| Compound | Space group | System | Method | Result |
|---|---|---|---|---|
| TlSrSb3Si2O13 | P-31m, trigonal | temperature: 300 | r2SCAN+rVV10 | lattice thermal conductivity along the most conductive direction at 300 K (BTE, r2SCAN) 10.43 W/m-K; directionally averaged lattice thermal conductivity κl at 300 K for a monoisotopic composition (Peierls–Boltzmann equation, r2SCAN) 7.52 W/m-K; fractional four-phonon contribution to the inverse lifetime of heat-carrying phonons at 300 K from Boltzmann transport theory at the r2SCAN level 8.0 %; cutoff MFP giving half of the total lattice thermal conductivity at 300 K by the BTE with the r2SCAN meta-GGA 16.2 nm |
| ordered Ga0.5Al0.5P | P-4m2, tetragonal | carriers: electrons | a model fitted to full electron-phonon transport (PBEsol, on bands fitted to HSE06's, with spin-orbit coupling) | maximum n-type power factor (direction-averaged, from a model fitted to full matrix elements) 29 μW/(cm K²) |